DFT results

At the r²SCAN level, a (112)-oriented surface of alpha-cesium hydrogen difluoride shows a surface energy of 0.17 J/m².
At the r²SCAN+rVV10 level, the (0001) surface of BiHg3Se3SBr in P63mc (another cut) (remark: may be polar) shows a surface energy of 0.34 J/m².
According to r²SCAN+rVV10, a (211)-oriented surface of AgInSn2As4 in I-4, no. 82 has a surface energy of 0.69 J/m².
According to r²SCAN, the (11-26) surface of Fe8Al in R-3 has a surface energy of 2.58 J/m².
According to r²SCAN, a (110)-oriented surface of LiCd2InTe4 in I-4, no. 82 (remark: may be polar) has a surface energy of 0.35 J/m².
According to r²SCAN, a (0001)-oriented surface of LiMgSc5V2N8 in P3m1, no. 156 has a surface energy of 0.77 J/m².
According to r²SCAN+rVV10, the (017) surface of Sb5B24O2N22Br6F in P1 (remark: may be polar) has a surface energy of 0.20 J/m².
According to r²SCAN, a (102)-oriented surface of Cs2SbICl5 in P4/mmm, no. 123 has a surface energy of 0.11 J/m².
At the r²SCAN level, a (001)-oriented surface of YAlB4 in Pbam, no. 55 shows a surface energy of 1.94 J/m².
According to r²SCAN, a (110)-oriented surface of Mn3Fe4Pd in P4mm, no. 99 has a surface energy of 1.88 J/m².
At the r²SCAN level, a (011)-oriented surface of PtBe2B2 in Aea2, no. 41 (remark: may be polar) shows a surface energy of 1.84 J/m².
According to GGA-PBEsol, the (210) surface of CoPd6AuSe4S4 in P-4 has a surface energy of 0.71 J/m².
At the r²SCAN level, a (100)-oriented surface of Mn3Ir2Al in Fd-3m, no. 227 shows a surface energy of 1.91 J/m².
At the r²SCAN level, a (100)-oriented surface of Nd2TiVO6 in C2/m, no. 12 (remark: may be polar) shows a surface energy of 1.54 J/m².
At the r²SCAN level, the (111) surface of Ti3Fe3N in Fd-3m shows a surface energy of 2.27 J/m².
At the r²SCAN+rVV10 level, a (11-20)-oriented surface of Cs2SrCdI6 in P-3m1, no. 164 shows a surface energy of 0.16 J/m².
According to r²SCAN, a (132)-oriented surface of Fe6CoRh5 in Immm, no. 71 has a surface energy of 2.14 J/m².
According to r²SCAN+rVV10, a (112)-oriented surface of cyclododecasulfur (sulphur) has a surface energy of 0.14 J/m².
At the r²SCAN level, the (105) surface of Co2Be in I4/mmm shows a surface energy of 2.72 J/m².
According to r²SCAN, a (110)-oriented surface of ZrMo3N in P4/mmm, no. 123 has a surface energy of 2.29 J/m².
At the r²SCAN level, a (10-10)-oriented surface of AcBiOF4 in P3m1, no. 156 (remark: perhaps lowered by a distortion) shows a surface energy of 1.05 J/m².
At the r²SCAN level, a (10-11)-oriented surface of YHg2 in P6/mmm, no. 191 shows a surface energy of 0.84 J/m².
According to r²SCAN, a (0001)-oriented surface of K3(TeO3)I in P3, no. 143 (remark: perhaps lowered by a distortion) has a surface energy of 0.15 J/m².
According to r²SCAN+rVV10, a (301)-oriented surface of Tl2Sn2S3 in I2_13, no. 199 (remark: perhaps lowered by a distortion) has a surface energy of 0.29 J/m².
At the r²SCAN level, a (22-1)-oriented surface of Pr4Mn8GeSi3C4 in Pm, no. 6 shows a surface energy of 1.31 J/m².
At the r²SCAN level, a (11-1)-oriented surface of Mg2Si5N8 in Cc, no. 9 (remark: may be polar) shows a surface energy of 2.40 J/m².
According to r²SCAN, a (331)-oriented surface of Mn2HfAl in Fm-3m, no. 225 (remark: perhaps lowered by a distortion) has a surface energy of 1.77 J/m².
At the r²SCAN level, a (100)-oriented surface of CaPdF4 in I4/mcm, no. 140 shows a surface energy of 0.48 J/m².
According to r²SCAN+rVV10, a (010)-oriented surface of CuFeSi2N4 in Pc, no. 7 has a surface energy of 2.13 J/m².
According to r²SCAN, a (010)-oriented surface of orthorhombic perovskite barium plumbate has a surface energy of 0.90 J/m².
At the r²SCAN level, a (331)-oriented surface of PbBr2 (lead(II) bromide) in Fm-3m, no. 225 shows a surface energy of 0.15 J/m².
At the r²SCAN+rVV10 level, a (01-12)-oriented surface of LiSbF6 (lithium hexafluoroantimonate(V)) in R-3, no. 148 shows a surface energy of 0.26 J/m².